HSE06 gives CaSiOSe2 (P212121) a calculated smallest direct gap of 4.448 eV, a VRH shear modulus G of 23.15 GPa, a Young's modulus E in the Hill approximation of 54.46 GPa, a ν (Hill average) of 0.176, a polycrystalline longitudinal sound velocity of 4.060 km/s and a polycrystalline shear wave velocity of 2.545 km/s.
HSE06 predicts that Cd1 H12 O9 Te1 (R3, rhombohedral) has a calculated smallest direct gap of 5.920 eV.